DFT results

AM05 run on Ga5P4As (Cm) finished: reciprocal of the direction-averaged inverse hole effective mass = 0.181 m₀